crystal  space group  method  states at the Fermi level [per eV per atom]
Ti$_3$CrRu$_4$  P4/mmm, #123  DFT (r2SCAN)  0.33
Sm$_2$MnGa$_6$  Fm-3m, #225  DFT (r2SCAN)  0.25
HgAsP  Cm, #8  r²SCAN+rVV10  0.16
Ti$_2$Ni$_5$Pt  Pbam, #55  DFT (r2SCAN)  0.18
BaAu$_{10}$Bi  Pmmm, #47  DFT (r2SCAN)  0.32
Mg$_3$In$_2$Sn$_4$  C2/m, #12  DFT (r2SCAN)  0.42
Zr$_4$MnCu$_3$  P4/mmm, #123  DFT (r2SCAN)  0.61
Sc$_5$Co$_2$  C2/c, #15  DFT (r2SCAN)  1.12
Mg$_4$PtAu$_3$  P4/mmm, #123  DFT (r2SCAN)  0.27
Zr$_3$Fe$_8$Ir  R3m, #160  DFT (r2SCAN)  0.72
ScCu$_2$Ga$_3$  Immm, #71  DFT (r2SCAN)  0.32
YZrAu  P2$_1$/m, #11  DFT (r2SCAN)  0.83